orthorhombic tetraindium triselenide (space group No. 58); r²SCAN+rVV10; bulk elastic modulus: 34 GPa
RbTl3S4 (space group P4/mcc); r²SCAN+rVV10; bulk elastic modulus: 30 GPa
W3Ru4SnB2 (space group P4/mbm); GGA-PBE; bulk elastic modulus: 270 GPa
tetragonal SrCoSi (space group No. 129); r²SCAN; bulk elastic modulus: 42 GPa
B2 GdAu; GGA-PBE; bulk elastic modulus: 78 GPa
monoclinic ordered CuTe0.5Se0.5 (space group No. 4); r²SCAN+rVV10; bulk elastic modulus: 51 GPa
MnHfS2 (space group P63/mmc); r²SCAN; bulk elastic modulus: 113 GPa
VRuPd2 (space group P4/mmm); r²SCAN; bulk elastic modulus: 199 GPa